{"compound": "HfNbN2", "space_group": "P-6m2", "system": "(1,1) superlattice", "method": "r²SCAN+SOC", "remark": "doubtful: it includes the strain energy of another functional's geometry", "formation energy from the elements [eV atom⁻¹]": -1.6}
{"compound": "ZnSiAs2", "space_group": "Pna21", "method": "PBEsol", "V/N [Å³ per atom]": 21}
{"compound": "MgCu2SnTe3Se", "space_group": "Cm", "method": "SCAN", "remark": "doubtful: the gap is so narrow that the bands may be inverted", "effective mass of electrons [mₑ]": 0.05}
{"compound": "Cs2AuI", "space_group": "Fm-3m", "method": "rSCAN", "formation energy from the elements [eV atom⁻¹]": -1.1}
{"compound": "Zr2InN", "space_group": "R-3m", "system": "lattice parameters set to Ti2InN values", "method": "MACE-MPA-0 (machine-learned potential)", "remark": "without LO-TO splitting", "maximum zone-center phonon frequency (no LO-TO splitting) [1/cm]": 597}
{"compound": "Sc2O3", "space_group": "R-3c", "method": "r²SCAN", "density [g/cm^3]": 3.923, "mean NN distance [angstrom]": 2.065, "cell length a [angstrom]": 5.333, "unit-cell parameter c [angstrom]": 14.22, "average nearest-neighbor distance around Sc (CN = 6) [angstrom]": 2.129, "measured": "Sc2O3 (cubic, Ia-3): density = 3860 kg/m³"}
{"compound": "Fe2CoMn2Ni", "space_group": "P4mm", "system": "on the lattice of Fe2CoPt2Ni", "method": "HSE06", "computed band gap [eV]": 0.0}
{"compound": "CrCu3", "space_group": "Pm-3m", "method": "PBEsol", "bulk modulus K [GPa]": 149}